| Crystal | Symmetry | System | measured | Theory | Remark | Result |
|---|---|---|---|---|---|---|
| beryllium tin antimonide (BeSnSb2) | I-42d | - | - | vdW-DF3-opt1 | - | enthalpy of formation 0.01 eV/atom |
| AuSn intermetallic | I4/mmm | - | AuSn (hexagonal, P63/mmc): formation enthalpy -30.5 kJ/mol (298 K) | vdW-DF3-opt2 | - | enthalpy of formation -0.13 eV/atom |
| CaAg3Ga2 intermetallic | Cmmm | +2% biaxial strain in (001), no Poisson relaxation | - | r2SCAN-L | - | density of states within about 0.2 eV of the Fermi energy 0.361 states/eV per atom; mean in-plane stress σ∥ (positive = tensile) 2.650 GPa |
| ZnCN2 | I-42d | - | - | revM11 | - | calculated min. direct gap 10.48 eV |
| Ba4LiZn intermetallic | P4/mmm | - | - | optPBE-vdW | - | density of states within about 0.2 eV of the Fermi energy 1.203 states/eV per atom |
| Mg2Si2PSbAs2 | C2 | under biaxial strain of +1.5% in the (001) plane | - | LDA | - | volume 24.3 Å^3/atom |
| Sn3CdSSe3 | R3m | on the lattice of Pb3CdSSe3 | - | r2SCAN | doubtful: a control may not isolate what it is meant to, or may not be quite as described | calculated band gap 0.57 eV |
| CaGeC | P4/nmm | - | - | WC | doubtful: it includes the strain energy of another functional's geometry | enthalpy of formation 0.13 eV/atom |
| Zr2AuAg | Pmm2 | - | - | PET-OMat-S (machine-learned potential) | - | enthalpy of formation -0.29 eV/atom |
| ZrTa2W intermetallic | P4/mmm | - | - | PBEsol | without LO-TO splitting | highest optical phonon frequency at Γ 191 cm⁻¹ |
| Mg2Al2S2Se3 | P-3m1 | - | - | r2SCAN+D3(BJ) | without LO-TO splitting | highest optical phonon frequency at Γ 582 cm⁻¹ |
| Ti3S2Se4 | P3m1 | - | - | rVV10 | - | density of states within about 0.2 eV of the Fermi energy 0.298 states/eV per atom; Voigt–Reuss–Hill shear modulus 23.76 GPa; VRH Young's modulus 59.17 GPa; stiffness matrix element C11 115.4 GPa; stiffness matrix element C12 28.17 GPa; stiffness matrix element C13 14.72 GPa |
| Fe7Al2 intermetallic | P-3m1 | under biaxial strain of +3.6% in the (0001) plane | - | r2SCAN | - | lowest zone-centre optic mode frequency (negative when imaginary) 88.47 cm⁻¹ |
| zinc oxide (ZnO) | I4cm | under biaxial strain of -1.5% in the (110) plane | - | r2SCAN | - | strain energy Es 4.521 meV/atom; mean in-plane stress σ∥ (positive = tensile) -3.598 GPa |
| PbSiAs2 | I-42d | - | - | PET-OMAD-S (machine-learned potential) | - | lowest zone-centre optic mode frequency (negative when imaginary) 22.58 cm⁻¹ |
| Ca2MgNAs | P4/mmm | - | - | SCAN+rVV10 | - | volume 19.0 Å^3/atom |